Computed values

compound; case; functional; ¹³C Fermi contact term a [MHz]; axial component b of the carbon-13 hyperfine tensor (A∥ = a + 2b) [MHz]; N↑ − N↓ in the atom's Voronoi cell [electrons]
4H-CSi; phosphorus–carbon complex (P_Si–C_i), 4H polytype, charge 0, spin 1/2, on the hexagonal site of Si, about Cs symmetry, nucleus: C with 1 C at 1.40 Å, 1 P at 1.67 Å and 2 Si at 1.99 to 2.21 Å, part of the defect and with the most spin; PBEsol on HSE06 geometries; 25.7; 38.4; 0.417
diamond (C); arsenic–vacancy complex (As_C–Vac_C), charge 0, spin 1/2, about C2h symmetry, nucleus: C with 4 C at 1.52 to 1.56 Å, 1.52 Å from the atom with the most spin, mean of 4 alike; PBEsol on HSE06 geometries; -3.66; 1.82; 0.010